Compound & Case & Method & H-F distance (forming bond) [angstrom] & H–F Mayer bond order (forming bond) \\
\hline
the transition state of the gas-phase protolysis Ti(CH3O)3F + CH3OH → Ti(CH3O)4 + HF & singlet path & ωB97X-D3(BJ) & 1.12 & 0.53 \\